First-principles data

Compound & Symmetry & System & Functional & Remark & Highest phonon wavenumber at q = 0 (without LO–TO splitting) [cm⁻¹] \\
\hline
Ca₂Sn₂AsP & P4mm & - & PBEsol & without LO-TO splitting & 333 \\
GdAgO & P4/nmm & - & HISS & without LO-TO splitting & 526 \\
SnGeSeTe & P4mm & - & r²SCAN & without LO-TO splitting & 185 \\
AuF₂ & Cmce & under uniaxial strain of -2% in the [001] direction & r2SCAN+D3(BJ) & without LO-TO splitting & 493 \\